We ran GGA-PBEsol on Ba4SiP [P4/mmm] (remark: without LO-TO splitting) and found that its ω_max(Γ) is 216 cm⁻¹.

We ran SevenNet-l3i5 (machine-learned potential) on rhombohedral F₆HgNa₃ [R3] (remark: without LO-TO splitting) and found that its ω_max(Γ) is 433 cm⁻¹.

We ran GGA-PBEsol on CaAg3Ga2 [Cmmm] (-1% biaxial strain in the (001) plane) (remark: without LO-TO splitting) and found that its ω_max(Γ) is 242 cm⁻¹.

When tetragonal MgO₂Sr [P4/mmm] is calculated with MACE-MPA-0 (machine-learned potential) (remark: without LO-TO splitting), the ω_max(Γ) is 454 cm⁻¹.